crystal & symmetry & system & functional & ΔE vs. the undeformed cell [meV/atom] & mean biaxial stress (tension positive) [GPa] \\
\hline
orthorhombic CoCu$_3$ & Pmmm & (001) biaxial strain, ε = +3% & MEAM (force field) & 17.19 & 7.488 \\